Computed values

Calculations on a Ge dangling bond backed by two Si and one Ge near the interface of SiO2 on relaxed Si0.5Ge0.5(001) (0.9 Å into the Si0.5Ge0.5 from interface 1, total charge 0, reaction: Ge• + NH3 → Ge-NH2 + H) with RPBE (remark: one path at one site in one model; the bonds that change differ from those named; the released atom ends up bonded, not free; not checked against measurements) yield an apparent reaction barrier measured from the isolated neutral dangling bond and gaseous NH3 of 1.47 eV and an energy of the final state with respect to the neutral dangling bond plus free NH3 of 1.44 eV.